Calculated properties

Q: What does r2SCAN+rVV10 give for the (100) surface of tetragonal LaFeCoB2 (I-4m2) (5.4 Å slab)?
A: The electron work function is 3.92 eV.

Q: What does r2SCAN give for a sheet of Ta3Mo3S5NSe6 (middle pair) (remark: doubtful)?
A: The electron work function is 5.91 eV.

Q: What does HSE06 give for a thin film exposing the (101) face of MgSc4Ag (thickness ~13 Å, Y replacing the outermost Sc atoms)?
A: The electron work function is 2.98 eV.

Q: What does HSE06 give for the (010) surface of orthorhombic Hf6CN5 (Cmmm) (20.4 Å slab)?
A: The electron work function is 1.95 eV.

Q: What does HSE03 give for the (100) surface of Sc5GeTe4 (I4/m) (4.6 Å film)?
A: The electron work function is 3.49 eV.

Q: What does PBEsol give for the (100) surface of orthorhombic AuAg4In (Cmmm) (8.2 Å slab)?
A: The electron work function is 4.49 eV.

Q: What does optPBE-vdW give for the (100) surface of orthorhombic Ta3Mo (Pmma) (6.9 Å slab)?
A: The electron work function is 4.87 eV.

Q: What does PBEsol give for the (110) surface of tetragonal Sr2Ca (I4/mmm) (11.6 Å slab)?
A: The electron work function is 2.58 eV.

Q: What does vdW-DF-cx give for the (100) surface of tetragonal SrNi2Si2N (I4/mmm) (9.5 Å slab)?
A: The electron work function is 3.66 eV.

Q: What does PBEsol give for the (100) surface of monoclinic Ag8In3 (C2/m) (9.0 Å slab)?
A: The electron work function is 4.22 eV.

Task: estimate the optB88-vdW result for the (10-10) surface of hexagonal Mg3RhAl3Si2 (P-62m) (17.4 Å slab).
Answer: electron work function 4.26 eV

Q: What does r2SCAN+D3(BJ)-ATM give for the (10-10) surface of trigonal Ca2Ag6Zn (P-3m1) (10.1 Å slab)?
A: The electron work function is 3.28 eV.

Q: What does HSE06 give for a thin film exposing the (0001) face of Sc3Zr (thickness ~8 Å, Hf replacing the outermost Sc atoms)?
A: The electron work function is 4.38 eV.

Task: estimate the HSE06 result for a (100) film of LaAuGaAl2 (about 9 Å thick ({100} on the underlying tetragonal axes), with Sn for the outermost Al).
Answer: electron work function 4.14 eV

Q: What does r2SCAN give for the (10-10) surface of hexagonal Sc3Au2CuZn3 (P-62m) (12.2 Å slab)?
A: The electron work function is 3.64 eV.

Q: What does HSE06 give for the (100) surface of tetragonal IrPt3 (P4/nmm) (6.9 Å slab)?
A: The electron work function is 4.99 eV.

Task: estimate the WC result for the (110) surface of cubic MgPd2Sb (Fm-3m) (9.1 Å slab).
Answer: electron work function 4.37 eV

Task: estimate the HSE06 result for the (0001) surface of hexagonal Mg4In3 (P63/m) (7.9 Å slab).
Answer: electron work function 3.81 eV

Task: estimate the LDA result for the (10-10) surface of Ti2FeAl3 (P63/mmc) (13.1 Å film) (remark: doubtful).
Answer: electron work function 3.82 eV

Q: What does HSE06 give for the (110) surface of tetragonal Mg3Zn2In (P4/mmm) (4.6 Å slab)?
A: The electron work function is 3.94 eV.

Task: estimate the r2SCAN result for a thin film exposing the (100) face of CaMg2Cu4 (ca. 13 Å thick, in the ordered crystal's own setting, outermost Cu sites occupied by Li).
Answer: electron work function 2.93 eV

Task: estimate the LDA result for a 2D sheet of monoclinic AgCuS6 (C2/m) (2-layer slab).
Answer: electron work function 5.20 eV

Task: estimate the r2SCAN result for the (11-20) surface of trigonal BaCuTeO6 (P312) (7.7 Å slab).
Answer: electron work function 6.85 eV

Q: What does TM give for the (010) surface of orthorhombic Ca2AuGa (Amm2) (8.2 Å slab)?
A: The electron work function is 3.12 eV.

Task: estimate the r2SCAN+SOC result for the (100) surface of Ti2WCu4Al (P21/m) (11.6 Å film).
Answer: electron work function 3.34 eV

Task: estimate the r2SCAN+D3(BJ) result for the (110) surface of tetragonal NbRh4Al5 (P4/mmm) (8.3 Å slab).
Answer: electron work function 4.69 eV

Task: estimate the HSE06 result for the (100) surface of FeIr2 (C2/m) (18.6 Å film) (remark: not the ground state; doubtful).
Answer: electron work function 4.79 eV

Q: What does BEEF-vdW give for a thin film exposing the (10-10) face of AuGa (thickness ~10 Å, In replacing the outermost Ga atoms)?
A: The electron work function is 4.26 eV.

Q: What does PBEsol give for the (10-10) surface of hexagonal CaZnSn (P63mc) (4.0 Å slab)?
A: The electron work function is 3.57 eV.

Q: What does LDA give for the (110) surface of tetragonal Y3ScAg2 (P4/mmm) (10.1 Å slab)?
A: The electron work function is 2.73 eV.

Q: What does r2SCAN give for the (010) surface of monoclinic La3Co2Ga3 (C2/m) (4.4 Å slab)?
A: The electron work function is 2.59 eV.

Q: What does v2-sregTM give for the (010) surface of monoclinic BaPtAuBiSb (P21/m) (9.6 Å slab)?
A: The electron work function is 3.72 eV.